harmonic transition-state theory on rev-vdW-DF2 gives the reaction Al(Me-amd)(C2H5)2* → Al(Me-amd)(C2H5)* + C2H5* on Al-terminated RuAl(100) (Me-amd: N,N'-dimethylacetamidinate) (remark: this method missed its lab check on barriers) a log10 of the reaction probability per collision from the gas (300 °C) of 0.0.